First-principles data

Within DFT (PBE), EuZn2PAs (space group P3m1) is found to have a volume of 20.9 Å³/atom. Ta₂NbN₃ (space group P-62m) (at 4 GPa) was studied in DFT (PBEsol), where its volume equals 11.1 Å³/atom.